Computed values

MgZn2O3 (space group Cm), -2% uniaxial strain along [010]
functional: MACE-MPA-0 (machine-learned potential)
energy relative to the unstrained cell: 1.947 meV/atom
uniaxial stress, positive in tension: -2.551 GPa

Zn2SSe (space group P3m1)
functional: PBEsol+D3(BJ)
volume: 20.7 Å³ per atom

tetragonal GaSb (space group P4/mmm, tetragonal)
functional: LDA
remark: doubtful
mean Fermi velocity: 10.69 10⁵ m/s

rhombohedral CuSnO<sub>3</sub> (space group R32, rhombohedral)
functional: r2SCAN
formation energy: -1.29 eV per atom

hexagonal CaInAs (space group P-62m, hexagonal)
functional: PBE
lowest optical phonon at the zone centre (negative if imaginary): -64.26 cm⁻¹

rhombohedral BiSbSeTe<sub>2</sub> (space group R3m, rhombohedral)
functional: PET-OMat-S+D3(BJ) (machine-learned potential)
remark: without LO-TO splitting
highest zone-center phonon: 171 cm⁻¹

trigonal ordered InTe<sub>0.5</sub>Se<sub>0.25</sub>S<sub>0.25</sub> (space group P3m1, trigonal), uniaxial strain ε = +0.5% along [11-20]
functional: HSE06
remark: doubtful: the step to a band edge, which was taken from another method's bands, may not hold here
computed smallest direct gap: 0.543 eV

tetragonal PdAuPb<sub>4</sub> (space group I422, tetragonal), biaxial ε<sub>∥</sub> = -1.2%, (001) plane
functional: EAM (force field)
remark: doubtful: it relaxed to a cell whose proportions differ from the given one's by over 8%
volume: 25.5 Å³ per atom

rhombohedral HfNbCN (space group R3m, rhombohedral)
functional: PBEsol
volume: 11.3 Å³ per atom

hexagonal La<sub>2</sub>AgCuSi<sub>2</sub> (space group P-6m2, hexagonal), uniaxial strain ε = +1.6% along [0001]
functional: PBE+D3
density of states within about 0.2 eV of the Fermi level: 0.671 states/eV per atom
energy relative to the unstrained cell: 1.528 meV/atom
uniaxial stress, positive in tension: 1.176 GPa

tetragonal AgCu<sub>2</sub>Cl<sub>3</sub> (space group I-4m2, tetragonal)
functional: GFN1-xTB (tight binding)
lowest optical phonon at the zone centre (negative if imaginary): 47.72 cm⁻¹

cubic Ag<sub>2</sub>LiScCl<sub>6</sub> (space group Fm-3m, cubic), fixed Na<sub>2</sub>LiScCl<sub>6</sub> cell
functional: LDA
computed smallest direct gap: 1.371 eV